intermetallic ScTaPd$_6$ (P4/mmm), uniaxial strain ∥ [110]: -3% | PET-OMat-S (machine-learned potential) | elastic strain energy: 11.15 meV per atom | uniaxial normal stress (compression negative): -7.956 GPa
Co3Pd4Ni3 (Cm), -2.4% uniaxial strain along [100], other dimensions held | EAM (force field) | elastic strain energy: 4.887 meV per atom | uniaxial normal stress (compression negative): -5.199 GPa
ordered Mg$_{0.5}$Zn$_{0.5}$O (P3m1), +1.5% biaxial strain parallel to (0001) | rigid-ion Morse (force field) | elastic strain energy: 2.177 meV per atom | average in-plane stress (tensile positive): 1.794 GPa
rock-salt LaSb (Fm$\bar{3}$m), +0.5% biaxial strain parallel to (001) | r²SCAN | elastic strain energy: 0.774 meV per atom | average in-plane stress (tensile positive): 0.697 GPa
indium gallium zinc oxide (InGaZnO$_4$) (R3m), ε = +1.5% along [1$\bar{1}$00], all other strain components zero | PBE | elastic strain energy: 1.715 meV per atom | uniaxial normal stress (compression negative): 3.346 GPa
ordered Sn$_{1.5}$Ge$_{1.5}$As$_4$ (R3), uniaxial strain ∥ [0001]: -2% | PBE | elastic strain energy: 2.210 meV per atom | uniaxial normal stress (compression negative): -1.327 GPa
ordered Hg$_{0.5}$Zn$_{0.5}$Te (P$\bar{4}$m2), uniaxial strain ∥ [001]: -4.5% | PET-OMat-S (machine-learned potential) | elastic strain energy: 5.408 meV per atom | uniaxial normal stress (compression negative): -1.125 GPa
β-Y$_2$Si$_2$O$_7$, uniaxial strain ∥ [010]: +1.5% | MACE-MPA-0 (machine-learned potential) | elastic strain energy: 0.958 meV per atom | uniaxial normal stress (compression negative): 1.570 GPa
Hf$_2$S$_3$O (P2$_1$), -1.6% biaxial strain parallel to (100) | PET-MAD-S 1.6 (machine-learned potential) | elastic strain energy: 4.653 meV per atom | average in-plane stress (tensile positive): -2.530 GPa
ordered Ba$_{0.5}$Sr$_{0.5}$NbO$_3$ (P4/mmm), -2.25% biaxial strain parallel to (001) | PBEsol (remark: doubtful) | elastic strain energy: 17.48 meV per atom
C (Fd-3m), -2% uniaxial strain along [001] | MACE-MPA-0 (machine-learned potential) | elastic strain energy: 5.004 meV per atom | uniaxial normal stress (compression negative): -14.20 GPa
Sn2Ge3Si3 (Cm), +0.8% uniaxial strain along [001] | MACE-MPA-0 (machine-learned potential) | elastic strain energy: 0.339 meV per atom | uniaxial normal stress (compression negative): 0.543 GPa
zirconium sulfide (ZrS$_2$), two-dimensional (2D) nanosheet, uniaxial Δa/a$_0$ = +0.75%, with a the shortest lattice vector | PET-OMAD-S+D3(BJ) (machine-learned potential) | elastic strain energy: 0.458 meV per atom | uniaxial membrane stress (negative in compression): 0.523 N/m
barium titanium tin oxide (Ba$_2$TiSnO$_6$) (P4/mmm), -1.5% biaxial strain parallel to (001) | rigid-ion Morse (force field) | elastic strain energy: 5.166 meV per atom | average in-plane stress (tensile positive): -4.236 GPa
cesium strontium chloride (CsSrCl$_3$) (Cm), uniaxial strain ∥ [100]: +1.5% | PBEsol | elastic strain energy: 0.367 meV per atom | uniaxial normal stress (compression negative): 0.240 GPa
magnesium cadmium oxide (MgCd$_2$O$_3$) (P$\bar{3}$m1), -1% biaxial strain parallel to (0001) | MACE-MPA-0 (machine-learned potential) | elastic strain energy: 1.753 meV per atom | average in-plane stress (tensile positive): -2.297 GPa
intermetallic Ni$_2$Cu$_5$ (R$\bar{3}$m), +2.4% biaxial strain parallel to (0001) | SevenNet-0 (machine-learned potential) | elastic strain energy: 8.577 meV per atom | average in-plane stress (tensile positive): 4.778 GPa
gallium phosphide (GaP) (R$\bar{3}$m), +1.5% biaxial strain parallel to (0001) | LDA | elastic strain energy: 5.299 meV per atom | average in-plane stress (tensile positive): 2.770 GPa
intermetallic Pt$_2$Pb$_7$Sn (Cm), -0.5% biaxial strain parallel to (001) | PET-OMAD-S (machine-learned potential) | elastic strain energy: 0.290 meV per atom | average in-plane stress (tensile positive): -0.362 GPa
Ti$_5$CN$_4$ (Immm), uniaxial strain ∥ [001]: -2.4% | GFN1-xTB (tight binding) | elastic strain energy: 4.826 meV per atom | uniaxial normal stress (compression negative): -7.325 GPa
CuPt-ordered In$_{0.5}$Ga$_{0.5}$As (R3m), -1.2% biaxial strain parallel to (0001) | PET-OMat-S (machine-learned potential) | elastic strain energy: 2.692 meV per atom | average in-plane stress (tensile positive): -1.382 GPa
hafnium sulfide (HfS$_3$) (P2$_1$/m), +3% biaxial strain parallel to (001) | PBE+D3(BJ) | elastic strain energy: 15.61 meV per atom | average in-plane stress (tensile positive): 4.103 GPa
intermetallic MnGa$_4$ (Im$\bar{3}$m), +2.4% biaxial strain parallel to (001) | PBEsol (remark: doubtful) | elastic strain energy: 11.80 meV per atom
Cd$_3$Zn$_3$Se$_2$Te$_4$ (P3m1), uniaxial strain ∥ [1$\bar{1}$00]: +2% | PBE | elastic strain energy: 1.698 meV per atom | uniaxial normal stress (compression negative): 0.938 GPa
ordered NaBiS$_{1.5}$Te$_{0.5}$ (Cm), uniaxial strain ∥ [100]: +1.6% | PET-OMat-S (machine-learned potential) | elastic strain energy: 0.817 meV per atom | uniaxial normal stress (compression negative): 0.600 GPa
Li$_2$CdSiTe$_4$ (I$\bar{4}$), [100]–[001] shear strain: +6.75% | HSE06 (remark: doubtful: it includes the strain energy of another functional's geometry) | elastic strain energy: 7.710 meV per atom
TiSi$_3$C$_4$ (P3m1), ε = -4.5% along [11$\bar{2}$0], all other strain components zero | PET-OMAD-S (machine-learned potential) | elastic strain energy: 29.03 meV per atom | uniaxial normal stress (compression negative): -19.67 GPa
FePd3Cu3Al (P-4m2), +0.8% biaxial strain in the (001) plane | PET-OMat-S (machine-learned potential) | elastic strain energy: 0.833 meV per atom | average in-plane stress (tensile positive): 1.205 GPa
ordered MoS$_{0.5}$Se$_{1.5}$, two-dimensional (2D) nanosheet, +1.6% equibiaxial in-plane strain | PBEsol | elastic strain energy: 6.544 meV per atom | average in-plane stress (tensile positive): 2.263 N/m
ordered NiGe$_{0.5}$Si$_{0.5}$ (Pmc2$_1$), uniaxial strain ∥ [100]: -3.6% | PBE (remark: doubtful: it includes the strain energy of another functional's geometry) | elastic strain energy: 4.256 meV per atom
zinc-blende AlAs (F-43m), -4.5% biaxial strain in the (110) plane | PET-OMAD-S (machine-learned potential) | elastic strain energy: 41.17 meV per atom | average in-plane stress (tensile positive): -6.514 GPa
ordered Cd$_{0.5}$Mg$_{0.5}$Ga$_2$O$_4$ (F$\bar{4}$3m), +2% biaxial strain parallel to (001) | SevenNet-0 (machine-learned potential) | elastic strain energy: 3.930 meV per atom | average in-plane stress (tensile positive): 2.705 GPa